At the DFT-PBEsol level, a monoclinic In2MnNiO6(0 1 0) slab (P2_1/c) (slab thickness = 10.6 Å) shows an E_surf of 1.3 J m-2.